First-principles data

compound & method & remark & work of separation [J/m²] \\
\hline
P63/mmc Zr(10-10) on I23 Bi12GeO20(100) & r2SCAN+rVV10 & this method failed a lab check: work of separation & 4.09 \\